Simulation summary

According to r2SCAN+rVV10, a free-standing (112) film of 10 cation layers cut from tetragonal (P42/nmc) ZrO2 (indexed on a 3.6 × 3.6 × 5.2 Å cell, bare) (remark: not checked against measurements) has a tensile (+) or compressive (−) surface stress along the cell's 5.08 Å axis of -2.20 N/m, a surface stress σ<sub>s</sub> perpendicular to the 5.08 Å cell vector (negative if compressive) of 5.35 N/m and a shear surface stress abs(f<sub>12</sub>) (axis 1 along the 5.08 Å lattice vector) of 0.02 N/m. According to transition-state theory on optB88-vdW//r2SCAN+rVV10, (dimethylamino)trimethylsilane adsorbed on OH-terminated amorphous InGaZnO<sub>4</sub> (6.9 OH nm⁻²) (A = 1.16 nm², P = 10 Pa) (remark: not checked against measurements; one patch of a glass that a learned potential made; the slab has a lower form) has a log₁₀ of the equilibrium fractional surface coverage of the undissociated molecule at 250 °C, reactions excluded of -4.7.